According to r2SCAN ΔSCF on r2SCAN+rVV10 geometries, a Zr atom (bonded to 4 N, and to 2 Ge of the surface) of intact adsorbed Zr(NMe2)4 on unpassivated germanium (100) in the p(2×2) tilted-dimer structure (adsorption density 0.78 nm⁻²) (remark: not checked against measurements; less sure for a transition metal in a compound) has an initial-state part of the Zr 3d5/2 shift (relative to Zr bonded to 4 N in gaseous Zr(NMe2)4) of 2.75 eV.